Compound	Space group	Case	Theory	Remark	Result
Ru	P6₃/mmc, #194	substitutional Zn solute on the Ru site at the (0001) deformation fault (I2)	RPBE on r2SCAN geometries	not checked against measurements; the reference site may not be converged	segregation energy (on the site nearest the fault plane, negative if bound) -0.445 eV
SiC	F-43m, #216	Si-site C at the (111) ISF, net charge 0 e	r2SCAN (VASP)	not checked against measurements	segregation energy (on the site nearest the fault plane, negative if bound) 0.021 eV; segregation energy (on the lowest site near the fault, negative if bound) -0.014 eV; change in the fault energy per 1% of sites (of the Si sites, estimated for a dilute random solution) -0.5 mJ/m²